Simulation summary

monoclinic KSb2 (space group C2/m) was studied in r2SCAN+rVV10, where its energy offset between the first and second valence bands equals 0.37 eV.
rhombohedral AcAgSeTe (space group R-3m) was studied in r2SCAN+rVV10, where its energy offset between the first and second valence bands equals 0.00 eV.
InAlCr2O6 (space group R3) was studied in r2SCAN+U shifted to the HSE06 gap, where its n(E ⊥ c) at 589 nm equals 2.10 and its c-axis refractive index at 589 nm equals 2.09.
tetragonal Co4GaTi5 (space group P4/mmm) was studied in r2SCAN meta-GGA, where its V_zz(Ga) equals -3.54 ×10²¹ V/m², its gallium electric field gradient (EFG) asymmetry parameter equals 0.00, its Ga NQCC (absolute value) equals 14.7 MHz and its highest-frequency Ga NQR line equals 7.33 MHz.
Within HSE06 hybrid DFT, tetragonal F6FeTl2V (space group I4/mmm) is found to have a maximum absolute site-projected moment within Fe spheres of 3.46 Bohr magnetons and a maximum absolute site-projected moment within V spheres of 2.29 Bohr magnetons.
orthorhombic B3NbRh (space group Cmcm) was studied in r2SCAN meta-GGA, where its stiffness coefficient c44 equals 178 GPa, its stiffness coefficient c55 equals 187 GPa and its stiffness coefficient c66 equals 172 GPa.
orthorhombic Ca2CuIrN2 (space group Pmmm) was studied in r2SCAN meta-GGA, where its CIE L* equals 69, its a* (CIELAB colour) equals 4, its CIELAB b* equals 5 and its C* value in CIELAB color space equals 7.
monoclinic Ba2Ag5CmS6 (space group C2/m) was studied in r2SCAN meta-GGA, where its E_above_hull equals 0.0 meV per atom, its atomization energy per atom equals 4.07 eV per atom, its mass density equals 6.32 g/cm^3, its total magnetization equals 0.00 μB per formula unit and its heat of formation with spin-orbit effects included equals -1.215 eV per atom.
monoclinic Ca2NPZn (space group P21/m) was studied in r2SCAN meta-GGA, where its energy offset between the first and second valence bands equals 0.58 eV.
monoclinic LaO8Rb3V2 (space group P21/m) was studied in r2SCAN meta-GGA, where its V/N equals 17.2 Å^3/atom.
Within r2SCAN meta-GGA, orthorhombic Ca2Ge4Ir3 (space group Cmce) is found to have a V_zz(Ca) of -1.59 ×10²¹ V/m², a calcium electric field gradient (EFG) asymmetry parameter of 0.06, a Ca NQCC (absolute value) of 1.57 MHz and a highest-frequency Ca NQR line of 0.336 MHz.
ZnMnAsO6 (space group P-31c) was studied in r2SCAN+U, where its enthalpy of formation equals -1.47 eV per atom.